With r²SCAN+rVV10//rev-vdW-DF2, we obtain for SiH2I on Co/Si-terminated CoSi(100) at an EtCp precoverage of 1.9 per nm² (1.56 nm² cell) (remark: the same calculation in rev-vdW-DF2 missed its lab check on clean surfaces; the slab's lower magnetic state isn't used; the clean surface's cell may differ in width) a change in E_ads with respect to the pristine surface (positive = less strongly bound) of -0.03 eV. Calculations on a surface Ti atom (bonded to 9 Ti, and to C and Co of the adsorbate; 0.2 Å above the adsorbate-free surface's top heavy atom) beside the adsorbed product of the step CoCp(CO)2 → Co(C5H5)(CO)* + CO* on clean Ti(0001) surface (coverage 0.84 per nm²) with r²SCAN on r²SCAN+rVV10 geometries (remark: the product may have lower forms) yield a ground-state Bader charge of Ti of 0.27 e and a Bader atomic charge q(Ti) in the core-hole final state, hole charge counted of -0.31 e. With CCSD(T)//ωB97X-D3(BJ), we obtain for the gas-phase electron–NbF5(NH3) collision process yielding the NbF4(NH3)⁺ fragment ion, a neutral F atom and 2 free electrons (remark: not checked against measurements) a thermodynamic threshold energy at 0 K of 12.66 eV. With RPBE-D3//r²SCAN+rVV10, we obtain for HBr adsorbed on AlN(0001) with OH on 3/4 of the top Al atoms and H2O on the remaining 1/4 (coverage 1.00 per nm², intact) (remark: not checked against measurements; the slab has an unscreened polarization field; the surface is metastable, as it has a lower form; at best metastable, as a reacted form is lower in r2SCAN+rVV10) a ΔE_ads (negative means binding) of -0.21 eV. With r²SCAN+rVV10//rev-vdW-DF2, we obtain for 1,3-C6H8 on PF3-precovered Mo(110) (3.6 nm⁻²) (1.12 nm² cell, chd: 1,3-cyclohexadiene) (remark: the same calculation in rev-vdW-DF2 missed its lab check on clean surfaces) a binding energy to the surface (negative if bound) of -3.01 eV and a change in E_ads with respect to the pristine surface (positive = less strongly bound) of 0.03 eV. Calculations on the gas-phase dissociative electron attachment e⁻ + Y(NHMe)3 → Y(NHMe)2⁻ + NHMe with CCSD(T)//ωB97X-D3(BJ) (remark: not checked against measurements) yield a thermodynamic threshold energy at 0 K of 2.90 eV. With LAK on r²SCAN geometries, we obtain for niobium-doped α-Ga2O3, R-3c, with Nb substituting for 1.56% of the Ga atoms (6.5×10²⁰ /cm³) (periodic array of neutral dopants, at the undoped r2SCAN lattice, no spin-orbit coupling) (remark: not checked against measurements; dopant states pin the Fermi level, so the carrier count is an estimate) a mean energy of the second-lowest minority-spin Nb d level in the conduction band above the valence band edge of 6.58 eV, a bottom of the second-lowest minority-spin Nb d level in the conduction band above the valence band edge of 6.49 eV, a top of the second-lowest minority-spin Nb d level in the conduction band above the valence band edge of 6.65 eV, an occupied fraction of the second-lowest minority-spin Nb d-like level in the CB of 0.0 % and an on-site Nb weight of the 2nd-lowest minority-spin Nb d state in the CB of 57 %. With ωB97X-D3(BJ), we obtain for the transition state for the gas-phase protolysis reaction SiBr3NH2 + NH3 → SiBr2(NH2)2 + HBr (singlet path) an absolute value of the imaginary frequency of 91 cm⁻¹ and a Hirshfeld partial charge summed over the first reactant's atoms of -0.33 e. With LC-ωPBE-D3(BJ)/SMD//B3LYP-D4, we obtain for the aqueous cleavage of the Sn-O bond of Sn(OH)3-OIn(OH)2(H2O) (a cluster model of an oxide of In, Ga, Zn or Sn, such as IGZO or ITO) by F⁻ (3 further explicit waters, etchant at 1 mol/L, a path on which the metal first binds the new group) (remark: this method missed its lab check; the change with temperature is unreliable; the metal has fewer neighbors than in many solids, so may react far more easily than its film; the metal may hold too few waters; ωB97M-V's barriers on metals are below measured ones; forms with a further bridge, which can be much lower, were left out) a log10 of the pseudo-first-order Eyring rate constant per bond in s⁻¹ at 80 °C and 1 mol/L etchant of 4.6. With r²SCAN on r²SCAN+rVV10 geometries, we obtain for an O atom (in C11H20O2; bonded to C, and to Si of the surface; accepting an H bond from O) of reacted 2,2,6,6-tetramethyl-3,5-heptanedione (enol) (turned into C12H23O2 (with CH3 from the slab, on Si)) on amorphous SiO2 terminated with 2.1 OSiMe3 and 2.1 OH per nm² (coverage 0.69 per nm²) (remark: one small patch, and a learned potential made the glass; the surface is metastable, as it has a lower form; other products may be lower) a ground-state Bader charge of O of -1.40 e, a Bader atomic charge q(O) in the core-hole final state, hole charge counted of -0.81 e and an increase in the adsorbate's Bader electron population with the core hole (an overestimate of the charge transfer) of 0.26. Calculations on an O atom (bonded to 4 Zn; 2.96 Å from the defect) at an O vacancy with one H 3.5 Å away (charge -1; as H on metal; the missing O was bonded to 1 In and 3 Zn; the metals nearest to the vacant site are In at 1.6 Å, Zn at 1.9 Å, Zn at 2.6 Å, Zn at 2.6 Å and Zn at 3.0 Å) in amorphous oxide of In and Zn in the atomic ratio 1:5 with HSE06 on r²SCAN geometries (remark: such values missed their lab check; a learned potential made the glass; metals trap two of the electrons, and in HSE06 such forms are almost never as stable as charge +1; includes a lasting rearrangement of the glass) yield an oxygen-17 quadrupolar coupling C_Q of 1.32 MHz. With LAK ΔSCF on r²SCAN geometries, we obtain for an added Al atom (bonded to 1 O at 1.88 Å and 8 Ru at 2.68 to 2.86 Å; in the electrode's outer plane) at Al on Ru's site (in the electrode's outer plane) in a stack of Ru(0001)/a-SiO2/Ru(0001) (+1.1 O/nm²) (remark: atoms' shifts narrowly missed their lab check; one small model of the interface; the oxide's binding energies are probably too high) an Al 2p core-electron binding energy (CEBE) from the Fermi level, with one-line calibration to experiment of 72.98 eV.